{"compound": "RuSn4", "space_group": "P3121", "method": "DFT-r2SCAN", "mass density [g/cm3]": 8.267, "average distance from each atom to its closest neighbor [angstrom]": 2.748, "unit-cell parameter a [angstrom]": 6.784, "c [angstrom]": 8.706, "average Ru-site bond length (8 nearest neighbors) [angstrom]": 2.753}
{"compound": "Pd2AgS4 (palladium silver sulfide)", "space_group": "P2/m, monoclinic", "method": "MACE-MPA-0 (machine-learned potential)", "lowest q = 0 optical phonon frequency ν_opt (minus sign if imaginary) [cm^-1]": 46.83}
{"compound": "Ti3Ni4", "space_group": "R-3", "system": "at 6 GPa", "method": "DFT-r2SCAN", "volume strain εV [%]": -3.065}
{"compound": "RuWO5 (ruthenium tungsten oxide)", "space_group": "C2/c, monoclinic", "method": "DFT (LDA)", "remark": "doubtful: it includes the strain energy of another functional's geometry", "formation energy per atom [eV atom⁻¹]": -1.65}
{"compound": "BeCdSiO4", "space_group": "I-4, tetragonal", "system": "on the lattice of BeCdGeO4", "method": "DFT-r2SCAN", "isotropic shear modulus μ (Hill approximation) [GPa]": 57.02, "Young's modulus (Voigt–Reuss–Hill average) [GPa]": 142.6, "C11 [GPa]": 191.8, "C12 [GPa]": 65.08, "C13 [GPa]": 67.49}
{"compound": "SbNS2F6", "space_group": "C2/m", "method": "PET-OMat-S+D3(BJ) (machine-learned potential)", "V/N [Å³/atom]": 16.8}
{"compound": "PtSSe", "space_group": "P3m1, trigonal", "method": "r2SCAN+rVV10", "computed direct band gap [eV]": 0.755}
{"compound": "Pb2SnTiO6", "space_group": "P4/mmm", "method": "DFT-r2SCAN", "hole conductivity effective mass (directional harmonic mean) [m0]": 0.516, "median photon energy of the optical transitions [eV]": 6.183}